DFT-r2SCAN predicts that Ca₂ScAlS₅ [Cmc2₁, No. 36] (at a temperature of 600 K) has a v_median of heat carriers along the axis of smallest κ of 1.7 km s⁻¹ and a median relaxation time τ of the heat carriers in the most thermally resistive direction of 1.7 ps. DFT-r2SCAN gives rocksaline MgMoN₂ (at a temperature of 300 K) a v_median of heat carriers along the axis of smallest κ of 3.9 km s⁻¹ and a median relaxation time τ of the heat carriers in the most thermally resistive direction of 26 ps.